Simulation summary

Crystal & Symmetry & Case & Method & Remark & WF [eV] \\
\hline
ScY4La4(100) & I4/mmm & slab thickness = 10.6 Å & DFT-HSE06 & - & 3.04 \\
Zn3CaGe2(100) & C2/m & slab thickness = 14.4 Å & DFT-PBEsol & - & 4.20 \\
ZnCo4(110) & I4/m & slab thickness = 3.9 Å & DFT-HSE06 & doubtful: the run may have ended in a false, metastable or unconverged electronic or spin state & 4.14 \\
Al2GaTi3(100) & C2/m & slab thickness = 4.2 Å & DFT-PBEsol & - & 4.14 \\